Calculated properties

La5Al2Ge [No. 140] / r²SCAN / EFG asymmetry (Al): 0.33
AgIrTeO6 [No. 163], 193Ir Mössbauer spectrum / r²SCAN / Ir Mössbauer ΔE_Q: -2.51 mm/s / V_zz(Ir): -16.3 ×10²¹ V/m² / EFG asymmetry (Ir): 0.01
hexagonal antiperovskite NaBa3N / r²SCAN+rVV10 / nearest-neighbour Ba–N distance: 2.72 Å / nearest-neighbour Na–Ba distance: 4.24 Å
BaGdAuSe2S [No. 63], 197Au Mössbauer spectrum / r²SCAN+rVV10 / Au Mössbauer ΔE_Q: -0.62 mm/s / V_zz(Au): -5.52 ×10²¹ V/m² / EFG asymmetry (Au): 0.58
bismuth indate [No. 54] / r²SCAN+SOC / intrinsic Seebeck coefficient along the a axis at 900 K: -668 μV/K / Seebeck coefficient along b at zero doping and T = 900 K: -730 μV/K / thermopower S (undoped, c direction, 900 K): -943 μV/K
Co2MnSi [No. 123] / r²SCAN+SOC / magnetic anisotropy constant K: -0.046 MJ/m³ / anisotropy energy E_ani: -0.0042 meV per magnetic atom; vs observed: Co2MnSi (phase not stated): magnetic anisotropy constant = 0.009 MJ/m³ (cubic anisotropy, magnitude only, in-plane easy axis [110], (001) epitaxial annealed film, Brillouin light scattering)
chromium diboride [No. 194] / r²SCAN+SOC / magnetic anisotropy constant K: 0.0053 MJ/m³
Hg2B12H12 [No. 14] / r²SCAN / V_zz(Hg): -56.5 ×10²¹ V/m² / EFG asymmetry (Hg): 0.19 / modulus of the mercury nuclear quadrupole coupling e²Qq/h: 528 MHz / highest ν_NQR(Hg): 266 MHz
Ni2In-type strontium dihydride / r²SCAN+SOC / S_undoped(900 K): 79 μV/K
Ca2TeO5 [C2/c] / r²SCAN / m* (hole polaron): 6.2 m_0
Ni2GeSe3 [No. 44] / r²SCAN / AFM–PM transition temperature T_N: 32 K / mean-field ordering temperature: 68 K / energy width of the spin-wave spectrum: 130 meV
Hf3MnIr2 [Cmmm] / r²SCAN / distance to the convex hull: 51 meV per atom
CaNi [No. 166] / r²SCAN+rVV10 / energy width ΔE of the hyperbolic window: 0.00 eV
Pd6PtGe [No. 65] / r²SCAN / V_zz(Pt): 2.68 ×10²¹ V/m² / EFG asymmetry (Pt): 0.01
Rb2CuV2O4(PO4)2 [P21/c], at 300 K / r²SCAN / heat-capacity-weighted anharmonic phonon linewidth as a percentage of frequency: 3.2
Hf4AuC2As [No. 187] / r²SCAN / V_zz(Au): -39.5 ×10²¹ V/m² / EFG asymmetry (Au): 0.00 / modulus of the gold nuclear quadrupole coupling e²Qq/h: 522 MHz / highest ν_NQR(Au): 261 MHz / V_zz(C): 0.01 ×10²¹ V/m²
Fe2NiIr [No. 65] / r²SCAN / V_zz(Ir): -10.9 ×10²¹ V/m² / EFG asymmetry (Ir): 0.66 / modulus of the iridium nuclear quadrupole coupling e²Qq/h: 215 MHz / highest ν_NQR(Ir): 115 MHz
Mo2CrGe [No. 131] / r²SCAN / AFM–PM transition temperature T_N: 537 K
LaSe2 [P4/nmm], holes / r²SCAN+SOC (remark: The undoped crystal's own electrons and holes change the coefficient by 10 μV/K or more up to 10²⁰ per cm³ at 300 K, up to 10²¹ at 600 K and up to 10²¹ at 900 K, and the second set's often at heavier doping and lower temperature too. Those values hang on the overlap, and on giving electrons and holes the same relaxation time. r2SCAN can close a real gap) / thermoelectric power at 600 K and a carrier density of 1e+20 cm⁻³: 1 μV/K
MoFeRh6 [No. 123] / r²SCAN+SOC / Fe orbital moment for magnetization along the c axis: 0.060 μ_B / m_orb(Fe) for M ∥ a: 0.063 μ_B
In3CrS6 [R3] / r²SCAN+SOC / μ_orb of Cr (spins ∥ [−0.10 1 0.14]): -0.019 μ_B / μ_orb of Cr (spins ∥ [0.65 1 −0.64]): -0.019 μ_B
Ba2MgPt [No. 156] / r²SCAN+rVV10 / density of states at the Fermi level: 0.15 per eV per atom / bare Sommerfeld coefficient: 1.40 mJ/(mol K²)
Ti2Pd3Al [P2/m] / r²SCAN / theoretical VBM–CBM gap: 0.0 eV
V2FePd8 [No. 12] / r²SCAN+SOC / magnetic anisotropy constant K: 0.22 MJ/m³ / anisotropy energy E_ani: 0.074 meV per magnetic atom